Computed values

triclinic C18H4F4N4S4 (No. 2), pressurized to 4.5 GPa
functional: r²SCAN+rVV10
mean electron mass: 1.37 electron masses

Ga4AlAs5 (I-4), +1.5% biaxial strain in the (001) plane
functional: GGA-PBEsol
mean electron mass: 0.03 electron masses